Calculated properties

When a surface Zr atom (bonded to 5 F and 4 O; 2.1 Å below the surface's top heavy atom; one of 3 alike) of fluorinated monoclinic ZrO2(-111) surface (18.0 F/nm²) is calculated with r2SCAN ΔSCF on r2SCAN+rVV10 geometries (remark: its lab check passed, but had no case like this; the surface is metastable, as it has a lower form; less sure for a transition metal in a compound), the core-level Zr 3d5/2 binding-energy shift (relative to the substrate's own line) is 1.36 eV, the initial-state part of the Zr 3d5/2 shift (relative to the substrate's own line) is 0.99 eV and the final-state (screening) part of the Zr 3d5/2 shift (relative to the substrate's own line) is 0.37 eV. We ran r2SCAN ΔSCF on r2SCAN+rVV10 geometries on a Zr atom (in Cl3H2HfO3Zr; bonded to 2 O and 3 Cl) of the adsorbed product of the step Hf-O-H* + ZrCl4 → Hf-O-ZrCl3* + HCl (earlier: HfCl4 binds at O-H and loses Cl as HCl, then H2O replaces the grafted group's Cl with OH, releasing HCl (three times)) on (101) surface of α-cristobalite SiO2 with a single-silanol density of 4.9 nm⁻² (surface coverage 0.61 nm⁻²) (remark: not checked against measurements; the product may have lower forms; less sure for a transition metal in a compound) and found that its core-level Zr 3d5/2 binding-energy shift (relative to Zr bonded to 4 Cl in gaseous ZrCl4) is -1.15 eV, its initial-state part of the Zr 3d5/2 shift (relative to Zr bonded to 4 Cl in gaseous ZrCl4) is -0.56 eV and its final-state (screening) part of the Zr 3d5/2 shift (relative to Zr bonded to 4 Cl in gaseous ZrCl4) is -0.59 eV.